With DFT (r2SCAN), we obtain for Y3Zn2Al7 in No. 166 a calculated band gap of 0.0 eV.

Calculations on Ba5In4Sb6 in No. 59 with r2SCAN+rVV10 shifted to the HSE06 gap yield a calculated onset above band gap of 0.34 eV, an onset of direct absorption at 10 per μm of 1.67 eV, a direct absorption at 589 nm of 32 per μm and an efficiency of an ideal solar cell 0.5 μm thick by direct absorption of 19.6 %.

Calculations on MoGaAl in No. 1 with DFT (r2SCAN) yield an elastic constant (C24) of 3.6 GPa, an elastic constant (C25) of 4.3 GPa, an elastic constant (C26) of 20.7 GPa, an elastic constant (C34) of 7.9 GPa, an elastic constant (C35) of -5.4 GPa and an elastic constant (C36) of 26.0 GPa.

Calculations on NaC6O2Br4 in No. 14 with r2SCAN+rVV10 yield an elastic constant (C44) of 8.7 GPa, an elastic constant (C55) of 9.3 GPa, an elastic constant (C66) of 8.4 GPa, an elastic constant (C15) of -2.0 GPa, an elastic constant (C25) of -3.5 GPa and an elastic constant (C35) of -0.5 GPa.

Calculations on MgNi2O3 in No. 164 with r2SCAN+U yield an electron density of states mass of 6.0 m_e, an effective density of conduction states at 300 K of 3.7e+20 per cm³, a distance to the next conduction band of its spin of 0.26 eV, a hole mass of 2.7 m_e, a hole density of states mass of 4.8 m_e and an effective density of valence states at 300 K of 2.6e+20 per cm³.

Calculations on Sr3Ga2P4 in No. 58 with r2SCAN+rVV10 shifted to the HSE06 gap yield a refractive index at 589 nm (along a) of 3.04, a refractive index at 589 nm (along b) of 3.30 and a refractive index at 589 nm (along c) of 3.44.

With r2SCAN+U, we obtain for CuNiF4 in No. 14 a shear modulus of 39.3 GPa, a Young's modulus of 106 GPa, a Poisson ratio of 0.35, a density of 4.90 g/cm³, a hydrostatic bulk modulus of 112 GPa and a universal anisotropy index of 2.0.

Calculations on MgCo6SbAs3 in No. 187 with DFT (r2SCAN) yield a nearest neighbours (Co–As) of 2.27 Å, a nearest neighbours (Co–Sb) of 2.47 Å and a nearest neighbours (Mg–As) of 2.84 Å.

Calculations on BiMgF5 in No. 71 with DFT (r2SCAN) yield a nearest neighbours (Mg–F) of 1.95 Å and a nearest neighbours (Bi–F) of 2.19 Å.

Calculations on KAuTe in No. 51 with r2SCAN+rVV10 yield a field gradient Vzz (K) of 0.93 ×10²¹ V/m², a field gradient's asymmetry (K) of 0.43, a quadrupole coupling size (K) of 1.35 MHz, a highest NQR line (K) of 0.696 MHz, a field gradient Vzz (Te) of -38.5 ×10²¹ V/m² and a field gradient's asymmetry (Te) of 0.60.

With r2SCAN+rVV10, we obtain for AgGa5Te8 in No. 5 a gap slope with pressure of 12.1 meV/GPa, a calculated gap slope with log volume of -0.43 eV, a calculated least direct gap slope with log volume of -0.43 eV and a hydrostatic bulk modulus of 35.3 GPa.

With r2SCAN+rVV10, we obtain for AlHTe in No. 1 an energy of formation of -0.3 eV per atom.